Calculations on monoclinic gallium antimonate (C2/m) with GGA-PBEsol yield an effective mass of electrons of 0.23 m_e. Calculations on trigonal Pb₂CdS₂Se (P3m1) with PET-MAD-S 1.6 (machine-learned potential) yield a bulk modulus B of 60 GPa.